First-principles data

r2SCAN+rVV10 predicts that Al2TiTe5 (P63/mmc) has a density of 5.62 g/cm³, an energy above competing phases of 118 meV/atom, a cohesive energy of 3.64 eV/atom and a states at Fermi level of 0.38 per eV per atom.

r2SCAN+U gives BaMgVF6 (P2/m, #10) a density of 4.46 g/cm³ and an energy above competing phases of 69 meV/atom.

r2SCAN meta-GGA predicts that Ba2La2Ti4H3O9 (P63/mmc) has a bulk modulus of 141 GPa.

r2SCAN+rVV10 gives Cu4(SO4)Se (P21/m, #11) a computed least direct gap of 0.84 eV.